First-principles data

We ran GLLB-SC on AlGaTe2 in Cm, monoclinic and found that its hole conductivity effective mass (directional harmonic mean) is 0.368 mₑ.